DFT results

F-terminated m-HfO$_2$($\bar{1}$11) (18.3 F nm⁻²), surface Hf atom (bonded to 3 O and 4 F, and to S of the adsorbate; 2.1 Å below the adsorbate-free surface's top heavy atom) beside intact adsorbed H2S, coverage 0.76 per nm²
functional: PBEsol ΔSCF on r2SCAN+rVV10 geometries
remark: its lab check passed, but had no case like this; the surface is metastable, as it has a lower form; a bond of the surface opens; less sure for a transition metal in a compound
XPS chemical shift of Hf 4f7/2 from the substrate component: 0.91 eV